HISS run on trigonal Cr4Mg2CAs (P-3m1, #164) (remark: doubtful) finished: volume per atom = 17.2 Å3/atom
DFT (r2SCAN) run on hexagonal Nb2NiAl3 (P6_3/mmc, #194), (10-10)-plane biaxial strain: -1.2% finished: volume per atom = 14.5 Å3/atom